Within DFT-PBEsol, BaLiMg2 (space group P4/mmm) is found to have a lowest optical-branch frequency at the BZ center (negative for an imaginary mode) of -72.09 cm^-1.